First-principles data

La3ZnSi3 [Imm2] was studied in DFT-r2SCAN, where its magnetization M equals 0.0 μB/atom. Within the study of doping limits (r2SCAN, against HSE06's band edges), BaN2V [Cmce] is found to have an n-type Fermi-level limit below E_C of -0.451 eV. Within DFT-r2SCAN, La2Sb4Zn [P-4m2] is found to have a formation energy of -0.9 eV atom⁻¹. Within the study of a defect (r2SCAN+rVV10, against HSE06's band edges), Mg_In in AlCu2InTe4 [I-4] is found to have a ΔH_f of the defect at E_F = E_VBM + E_g/2 in its most favorable growth limit of -0.11 eV. A (0 0 1) slab of Ruddlesden-Popper Fe2O6Sr3 [I4/mmm] was studied in DFT-r2SCAN, where its adsorption energy of NH3 at a cation site equals -0.58 eV. Within DFT-r2SCAN, Ni2Pd [I4/mmm] is found to have a crystal density of 10.22 g cm⁻³, an energy relative to the most stable decomposition products of 47 meV atom⁻¹, a cohesive energy of 4.43 eV atom⁻¹ and an electronic density of states at the Fermi level N(E_F) of 1.00 per eV per atom. AgMg2InTe4 [I-42m] was studied in an optimally tuned hybrid (PBE-based, with a spin-orbit correction), where its computed E_g^dir − E_g (optimally tuned hybrid) equals 0.00 eV. Within r2SCAN+U, neutral v_V in OV [Pmmn] (vanadium-rich environment) is found to have an E_f of 0.9 eV.